## the reaction CH2CH(CH2)O* → CH2CH(CH)O* + H* on Ir(211)
RPBE//rev-vdW-DF2 results
remark: not checked against measurements
energy of reaction with all species adsorbed separately: 0.09 eV

## reaction Ru(Cp)* + O* → Ru* + cyclo[CH(O)CHCHCHCH]* on Ru(0001)
rev-vdW-DF2 results
remark: this method puts whole depositions too far uphill
energy of reaction with all species adsorbed separately: 1.44 eV

## reaction Al(CH3)(Cp)* → Al(CH3)* + (Cp)* on Al/Rh-terminated RhAl(110)
r²SCAN+rVV10//rev-vdW-DF2 results
remark: this method puts whole depositions too far uphill
energy of reaction with all species adsorbed separately: 0.10 eV

## formation of Ir(CO)3* and CH3CHCH2* from Ir(CH2CHCH2)(CO)3* and H* on the Si-terminated (011) facet of IrSi (unit cell with b < a < c)
rev-vdW-DF2 results
remark: this method puts whole depositions too far uphill
energy of reaction with all species adsorbed separately: -0.90 eV

## cyclo[CH(O)CH2CHCHCHCH]* + * → cyclo[CCH2CH(O)CHCHCH]* + H* over Mo(110)
r²SCAN+rVV10//rev-vdW-DF2 results
remark: not checked against measurements
energy of reaction with all species adsorbed separately: -0.43 eV

## bare C54-TiSi2(001), reaction AcOH → OAc* + H* (by O-H scission, with further changes of bonds; AcOH = acetic acid), 1.57 nm² cell
optB88-vdW//r²SCAN+rVV10 results
remark: not checked against measurements; other bonds change too; the slab has a lower form
reaction energy from the separated reactants to the adsorbed products: -2.61 eV

## amorphous SiO2 with 4.1 OH per nm², carrying the product of O-H* + Mo(C6H6)2 → O-Mo(C6H6)(C6H6·H)*, reaction Mo(C6H6)(C6H6·H)* + H2 → MoH(C6H6)(C6H6·H)* + H* (with that H on an atom that held the fragment, and then MoC12H14 leaves to the gas), 1.45 nm² of surface per supercell
r²SCAN+rVV10 results
remark: not checked against measurements; one patch of a glass that a learned potential made; the precursor's own reaction is doubtful; the slab has a lower form
reaction energy from the separated reactants to the adsorbed products: -0.12 eV
ΔE_rxn (separated reactants → separated products): 1.17 eV
desorption energy E_des of the gas-phase product: 1.28 eV

## O–Si bond scission in SiO* to give O* and Si* on Al-terminated γ-TiAl(110)
optB88-vdW//rev-vdW-DF2 results
remark: not checked against measurements
energy of reaction with all species adsorbed separately: -0.57 eV

## hydroxylated ZrO2(-111) in the monoclinic phase, with 4.5 bridging OH/nm², reaction OH* + BuPO3H2 → O2P(OH)Bu* + H2O (BuPO3H2 = butylphosphonic acid), 1.33 nm² of surface per supercell
HSE06-D3(BJ)//r²SCAN+rVV10 results
remark: not checked against measurements
reaction energy from the separated reactants to the adsorbed products: -3.09 eV
ΔE_rxn (separated reactants → separated products): -1.77 eV
desorption energy E_des of the gas-phase product: 1.32 eV

## amorphous Al2O3 surface with an OH density of 7.2 nm⁻², reaction GaCl3 → GaCl2* + Cl*, 1.11 nm² of surface per supercell
rev-vdW-DF2//r²SCAN+rVV10 results
remark: not checked against measurements; one patch of a glass that a learned potential made; other bonds change too; the slab has a lower form
reaction energy from the separated reactants to the adsorbed products: -1.54 eV

## clean Cu(111) surface, reaction [CH3O3S]* + Ru(EtCp)2 → EtCp* + [CH3O3S]Ru(EtCp) (Ru(EtCp)2 = bis(ethylcyclopentadienyl)ruthenium) at a full inhibitor layer of methanesulfonic acid (bound by MeSO3H → CH3SO3* + ½ H2; 5.4 per nm²), 1.48 nm² of surface per supercell
rev-vdW-DF2//r²SCAN+rVV10 results
remark: not checked against measurements; a surface atom is drawn up, over an unknown barrier; the reference layer relaxed to a lower form
ΔE_rxn (separated reactants → separated products): 2.73 eV

## reaction Ti(N(CH3)2)2Cl2* + H* → Ti(N(CH3)2)2Cl* + HCl* on Al-terminated Al3Ti(110)
optB88-vdW//rev-vdW-DF2 results
remark: this method puts whole depositions too far uphill
energy of reaction with all species adsorbed separately: 1.51 eV